Simulation summary

Compound, System, Functional, Remark, Result
bare GaAs(110), "surface As atom (bonded to 3 Ga, and to Zn of the adsorbate; 0.2 Å below the adsorbate-free surface's top heavy atom) beside reacted ZnEt2 (split into C2H5Zn (on As) and C2H5 (on Ga)), coverage 0.74 per nm²", HSE06 ΔSCF on r2SCAN+rVV10 geometries, "its lab check passed, but had no case like this; its calibration, in a metal, may not carry over; other products may be lower", BE(As 3d5/2) relative to E_vac of the surface prior to adsorption (single-line experimental calibration) 45.82 eV
bare Cu(111), "As atom (bonded to 3 Cl, and to Cu of the surface) of intact adsorbed AsCl3, coverage 1.14 per nm²", r2SCAN ΔSCF on r2SCAN+rVV10 geometries, "its lab check passed, but had no case like this; its calibration, in a metal, may not carry over; at best metastable, as a reacted form is lower", binding energy Eb of the arsenic 3d5/2 level with respect to the Fermi energy after calibration to one experimental line 43.14 eV
bare InAs(110), surface As atom (bonded to 3 In; level with the surface's top heavy atom; one of 6 alike), r2SCAN ΔSCF on r2SCAN+rVV10 geometries, "its calibration, in a metal, may not carry over", vacuum-referenced As 3d5/2 core-level binding energy calibrated against one experimental peak 45.21 eV